Computed values

When the Mg-containing Σ = 17 (530)[001] symmetrical tilt boundary in BCC Mo (solute coverage 1.15 atoms/nm²) is calculated with RPBE (remark: the same calculation in r2SCAN missed its lab check), the ΔE$_{seg}$ of the lowest-energy segregation site vs. the most stable bulk Mo site (negative = favourable) is -0.32 eV.